Simulation summary

We ran r2SCAN on AgAsS [Pnma, No. 62] and found that its min. optical phonon freq. at Γ (imag. as negative) is 14.58 cm^-1, its direction-averaged lattice contribution to the thermal conductivity at 300 K is 0.998 W/(m·K) and its κl,avg (300 K, no isotope scattering) is 1.000 W/(m·K).
We ran r2SCAN on LaSc3S4 [Pm-3m] (-1.5% biaxial strain in the (001) plane) and found that its min. optical phonon freq. at Γ (imag. as negative) is 91.58 cm^-1.
When Au₅Se [P6̄2m, No. 189] is calculated with MACE-MPA-0 (machine-learned potential), the min. optical phonon freq. at Γ (imag. as negative) is -70.36 cm^-1.
We ran PBEsol on CdZn4S4Se [I-4m2] and found that its min. optical phonon freq. at Γ (imag. as negative) is 51.00 cm^-1, its ⟨ε∞⟩ is 6.439, its direction-averaged n(0) is 2.538 and its birefringence Δn (ne − no) is 0.006.
When NiPtAg2O4 [P2/m] (-3% uniaxial strain along [010]) is calculated with r2SCAN, the min. optical phonon freq. at Γ (imag. as negative) is 10.39 cm^-1.
When AlSr₂AsO₆ [Fm3̄m, No. 225] is calculated with r2SCAN, the min. optical phonon freq. at Γ (imag. as negative) is 131.9 cm^-1, the ⟨ε∞⟩ is 3.790, the direction-averaged n(0) is 1.947 and the birefringence Δn (ne − no) is 0.000.
When InGaSSe [P63mc] is calculated with r²SCAN+D3(BJ), the min. optical phonon freq. at Γ (imag. as negative) is 18.17 cm^-1.
We ran MACE-MPA-0 (machine-learned potential) on NaCl₂ [I4/mmm, No. 139] and found that its min. optical phonon freq. at Γ (imag. as negative) is 27.80 cm^-1.
We ran rVV10 on Mo₂ZrS₈ [P3̄m1, No. 164] and found that its min. optical phonon freq. at Γ (imag. as negative) is -26.83 cm^-1.
When Ni₄Mo [R3̄m, No. 166] is calculated with MACE-MPA-0 (machine-learned potential), the min. optical phonon freq. at Γ (imag. as negative) is 73.27 cm^-1.
We ran SevenNet-l3i5 (machine-learned potential) on orthorhombic CrB (sheared by +3.6% between the [100] and [010] axes) and found that its min. optical phonon freq. at Γ (imag. as negative) is 195.1 cm^-1.
When ordered Sn₀.₃₇₅Si₀.₁₂₅Ge₀.₅ [Cm, No. 8] (under 1 GPa) is calculated with r2SCAN, the min. optical phonon freq. at Γ (imag. as negative) is 36.48 cm^-1.
When ordered Mg₀.₅Cd₀.₅S₀.₂₅Te₀.₇₅ [Pmm2, No. 25] is calculated with r2SCAN, the min. optical phonon freq. at Γ (imag. as negative) is 37.33 cm^-1.
When Co₂ZrLaGe₂ [P3̄m1, No. 164] is calculated with r2SCAN, the min. optical phonon freq. at Γ (imag. as negative) is 101.3 cm^-1.
When In₂Mg₆C [P4/mmm, No. 123] is calculated with HSE06, the min. optical phonon freq. at Γ (imag. as negative) is 78.91 cm^-1.
When TiNbSb [I4mm] is calculated with MACE-MPA-0 (machine-learned potential), the min. optical phonon freq. at Γ (imag. as negative) is 138.0 cm^-1.